DFT results

Q: What does HSE06 give for Al2Ge3O9 (P321) (carriers: electrons)?
A: The m_e* (HSE06, lightest direction) is 0.41 m0, the largest principal electron effective mass (HSE06) is 0.54 m0, the assured DOS mass m_d* for electrons from HSE06 is 0.48 m0, the HSE06 Fermi surface complexity factor for electrons is 1, the assured Fermi surface complexity factor for electrons from HSE06 is 1 and the smallest HSE06 direct gap between the first and second conduction bands near the band edge is 1.71 eV.

Q: What does PBEsol give for Li3TiTaSi2O10 (Cmme)?
A: The calculated density is 4.25 g cm⁻³ and the energy above the convex hull of competing phases is 35 meV atom⁻¹.

Task: estimate the HSE06 result for Na5Mo2O8(OH)·H2O (P2_1/m).
Answer: calculated smallest direct gap 5.36 eV, calculated band-gap energy (incl. SOC) 5.14 eV, calculated density 2.79 g cm⁻³ and energy above the convex hull of competing phases 23 meV atom⁻¹

Task: estimate the r2SCAN+rVV10 result for K2Ba5Pt4Zn4C12 (P-3m1).
Answer: calculated density 6.04 g cm⁻³, energy above the convex hull of competing phases 15 meV atom⁻¹, atomisation energy per atom 5.43 eV atom⁻¹ and electronic density of states at the Fermi level N(E_F) 0.29 per eV per atom

Task: estimate the r2SCAN result for the (001) surface of Ni2Ir3Zn3 (Amm2).
Answer: H2O adsorption energy (r2SCAN) -0.58 eV

Task: estimate the r2SCAN+rVV10 result for GdBi17Te17Se18S (P1).
Answer: enthalpy of formation -0.35 eV atom⁻¹

Q: What does r2SCAN+rVV10 give for PbPtSnO6 (P42nm)?
A: The calculated density is 9.32 g cm⁻³, the energy above the convex hull of competing phases is 55 meV atom⁻¹ and the atomisation energy per atom is 4.51 eV atom⁻¹.

Task: estimate the HSE06 with spin-orbit coupling result for Ca4Sn3Te7 (R-3m).
Answer: calculated energy band gap 1.39 eV